{"formula": "silver substituted for titanium at the (113) twin boundary in C54-structured TiSi2", "case": "one solute atom per 0.72 nm², Miller indices for the setting with short a, intermediate b and long c", "xc": "RPBE", "remark": "not checked against measurements", "segregation energy from a substitutional site in bulk TiSi2 (negative if bound) (most stable site) [eV]": -1.44}
{"formula": "Co substituting for Ti at the coincidence interface of C54 TiSi2(001) with Ti-terminated TiN(111)", "case": "substituting on the most open Ti site, one solute atom per 1.38 nm², matched at 7:19 surface cells, rotated by 4.2°, TiN strained by -3.1% and -3.6%, with a the shortest axis and c the longest", "xc": "r²SCAN", "remark": "not checked against measurements; an idealized interface, with no sites tried inside the TiN; the host has moments that may be an artifact; the interface was relaxed in a higher electronic state", "segregation energy from a substitutional site in bulk TiSi2 (negative if bound) [eV]": -1.56}